{"compound": "amorphous InGaZnO4", "system": "O atom (bonded to 1 In and 2 Ga; to 1 In, 2 Ga and 1 Zn without the defect; 3.97 Å from the defect) at interstitial H (charge -1; as a hydroxyl; nearest metals Ga at 2.2 Å, Zn at 2.4 Å, Ga at 2.4 Å, In at 2.9 Å and Ga at 3.0 Å)", "method": "HSE06 on r2SCAN geometries", "remark": "such values missed their lab check; a learned potential made the glass; metals trap two of the electrons, and in HSE06 such forms are almost never as stable as charge +1; includes a lasting rearrangement of the glass", "nuclear quadrupole coupling constant C_Q of ¹⁷O [MHz]": 5.42}
{"compound": "splitting of CHCHO* into co-products HCO* and CH* on the (111) face of copper", "method": "RPBE//rev-vdW-DF2", "barrier height from the adsorbed reactant to the transition state [eV]": 1.92}
{"compound": "surface decomposition of CH2N* to CH2* + N* on the Si termination of tetragonal-phase MoSi2(112)", "method": "rev-vdW-DF2", "remark": "this method missed its lab check; the surface itself rearranges", "barrier height from the adsorbed reactant to the transition state [eV]": 0.82}
{"compound": "gas-phase reaction LaCl3(PH3) → LaCl3 + PH3", "method": "ωB97M(2)//PBE0-D3(BJ)", "remark": "not checked against measurements", "bond dissociation enthalpy at 298 K [kJ mol⁻¹]": 66.2}
{"compound": "H-terminated Ge(100)-(2×1) (one H per dimer atom)", "system": "etch step (*Ge)2(*GeH)GeH + NH3(g) → (*Ge)(*GeH)GeH(NH2) + *GeH (NH3 breaking the Ge-Ge back bond), periodic slab with a lateral area of 1.28 nm²", "method": "HSE06-D3(BJ)//r2SCAN+rVV10 with a ωB97M-V cluster correction", "remark": "r2SCAN+rVV10 missed its lab check on barriers", "E_act (adsorbed reactants → TS) [eV]": 1.91, "transition-state energy relative to the separated reactants [eV]": 1.62, "backward activation energy Ea,b [eV]": 0.66, "Ea,overall (largest value of later-state energy minus earlier-state energy) [eV]": 1.91}
{"compound": "substrate-free ZrO2 film 4 cation layers thick, cut parallel to the (101) plane of the tetragonal P42/nmc crystal", "system": "clean slab, indexed to a 3.6 × 3.6 × 5.2 Å bulk cell", "method": "r2SCAN+rVV10", "remark": "not checked against measurements", "average net cation charge from Bader analysis in cation layer 1 from the surface, mean of both surfaces [e]": 2.67, "average net cation charge from Bader analysis in cation layer 2 from the surface, mean of both surfaces [e]": 2.69}
{"compound": "reaction AlH2F(g) + e⁻ → AlH2⁺(g) + F(g) + 2e⁻", "method": "B2GP-PLYP-D3(BJ)//ωB97X-D3(BJ)", "remark": "not checked against measurements", "thermochemical threshold at 0 K [eV]": 13.83}
{"compound": "Si(100)-(2×1), with one H on each dimer atom", "system": "F atom (in FN; bonded to N) of reacted NF3 (split into FN (on Si) and 2 × F (on Si)), coverage 0.85 per nm²", "method": "HSE06 ΔSCF on r2SCAN+rVV10 geometries", "remark": "not checked against measurements; other products may be lower; less sure, as electrons probably drifted into a level that the hole pulls down", "F 1s core-level shift (CLS) from the line of F bound to N in gas-phase NF3 [eV]": -5.02}